Calculated properties

Task: estimate the RPBE ΔSCF on r2SCAN+rVV10 geometries result for a surface Ta atom (bonded to 5 N, and to C of the adsorbate; 0.6 Å below the adsorbate-free surface's top heavy atom; one of 2 alike) beside intact adsorbed CoCp2 on structurally distorted (100)-oriented cubic TaN with a bare surface (coverage 0.65 per nm²) (remark: its lab check passed, but had no case like this; the thin slab distorts; the surface is metastable, as it has a lower form; partly dissociated, with a bond stretched by over 18%; the slab is probably too thin, so it may be 0.4 eV off).
Answer: Ta 4f7/2 chemical shift referenced to the substrate's own Ta 4f7/2 line -0.25 eV